- tetragonal PuRh$_2$Si$_2$ in #139, (100) in-plane biaxial strain of +3%: rVV10 (remark: not the ground state) average DOS within approximately ±0.2 eV of the Fermi level 1.146 states/eV per atom, spin polarisation near the Fermi level 60.07 %, maximum site-projected spin moment 5.054 Bohr magnetons